Relaxed structures from a DFT study of W substituting for Sc at the coincidence interface of Al3Sc(111) with Ru(0001)

They can include metastable forms and reference structures, such as a clean host or a free molecule. Learned potentials proposed many of the starting structures, and made any amorphous part.

A slab (Al54Ru52Sc17W), relaxed in r2SCAN with the first 25 atoms held:
124
Lattice="8.6688 5.0049 0 -8.6688 5.0049 0 0 0 33.41" pbc="T T F"
Ru -1.451 5.388 12.631
Ru 0.715 7.212 12.631
Ru -1.948 8.176 12.631
Ru -0.724 2.643 12.686
Ru -3.372 3.462 12.69
Ru 3.98 3.913 12.686
Ru -5.941 4.21 12.686
Ru 1.166 4.573 12.726
Ru 6.014 5.797 12.69
Ru -3.962 6.317 12.726
Ru 3.343 6.512 12.69
Ru 0.112 9.886 12.726
Ru 1.995 1.92 12.762
Al 3.46 2.649 14.802
Al -2.259 2.723 14.794
Al 0.631 2.825 14.802
Al 4.817 5.203 14.794
Al -6.775 5.292 14.802
Al 3.427 7.845 14.794
Al -0.731 5.261 14.937
Al -2.418 7.616 14.937
Al 0.465 7.899 14.937
Sc -3.725 5.145 14.993
Sc 7.647 5.262 14.993
Sc 2.063 5.365 14.993
W 0.666 7.3 4.891
Ru 0.172 5.61 6.422
Ru 2.375 7.733 6.427
Ru -0.557 8.568 6.421
Ru -1.098 1.139 6.497
Ru 3.547 2.306 6.504
Ru 0.866 3.054 6.498
Ru -1.795 3.849 6.5
Ru 5.54 4.252 6.502
Ru -4.43 4.617 6.502
Ru 2.902 4.968 6.485
Ru -7.095 5.412 6.483
Ru -2.486 6.549 6.482
Ru 4.873 6.912 6.499
Ru 1.999 1.919 8.52
Ru -0.682 2.68 8.523
Ru -3.35 3.455 8.529
Ru 3.982 3.845 8.524
Ru -6.002 4.252 8.533
Ru 1.337 4.595 8.531
Ru -8.634 5.007 8.527
Ru -1.375 5.392 8.519
Ru 6.013 5.773 8.528
Ru -4.015 6.175 8.521
Ru 3.325 6.506 8.539
Ru 0.673 7.295 8.51
Ru -2.014 8.076 8.522
Ru -1.087 1.123 10.611
Ru 3.533 2.325 10.624
Ru 0.87 3.048 10.615
Ru -1.799 3.832 10.608
Ru 5.545 4.251 10.608
Ru -4.441 4.657 10.613
Ru 2.838 4.984 10.631
Ru -7.094 5.388 10.634
Ru 0.189 5.743 10.569
Ru -2.459 6.575 10.598
Ru 4.884 6.925 10.594
Ru 2.236 7.693 10.598
Ru -0.421 8.463 10.569
Al 0.553 1.096 17.282
Al -3.776 3.569 17.307
Sc -0.88 3.573 17.295
Al 2 3.585 17.282
Sc 4.862 3.59 17.294
Al -5.234 6.094 17.283
Al -2.317 6.084 17.319
Al 0.55 6.118 17.321
Al 3.456 6.113 17.307
Al 6.308 6.099 17.309
Al -0.915 8.583 17.321
Sc 2.006 8.619 17.293
Al -0.894 1.928 19.667
Sc 1.995 1.926 19.65
Al -5.233 4.428 19.668
Al -2.331 4.423 19.679
Al 0.552 4.428 19.667
Al 3.44 4.427 19.667
Al 6.32 4.422 19.679
Al -3.786 6.931 19.668
Sc -0.895 6.93 19.674
Al 1.995 6.944 19.68
Sc 4.884 6.931 19.66
Al 0.547 9.435 19.666
Al -2.341 2.767 22.027
Al 0.551 2.767 22.02
Al 3.443 2.76 22.02
Al -6.68 5.263 22.022
Sc -3.782 5.269 22.046
Al -0.896 5.266 22.042
Sc 1.989 5.269 22.046
Al 4.887 5.262 22.028
Sc 7.772 5.26 22.048
Al -2.341 7.768 22.039
Al 0.549 7.767 22.039
Al 3.434 7.765 22.026
Al 0.525 1.077 24.422
Al -3.782 3.628 24.421
Sc -0.897 3.585 24.352
Al 1.985 3.629 24.419
Sc 4.868 3.604 24.352
Al -5.207 6.093 24.422
Al 3.407 6.093 24.426
Al 6.345 6.083 24.425
Sc 2.002 8.612 24.351
Al -2.318 6.115 24.539
Al 0.521 6.116 24.536
Al -0.899 8.576 24.54
Sc 1.989 1.938 26.713
Sc 4.878 6.942 26.716
Al -2.43 4.439 26.775
Al 0.629 4.443 26.772
Al 6.363 4.51 26.779
Al -3.831 6.865 26.773
Al 2.027 6.867 26.778
Al 0.503 9.515 26.775
Al -0.9 1.947 26.882
Al -5.245 4.435 26.885
Al 3.442 4.435 26.884
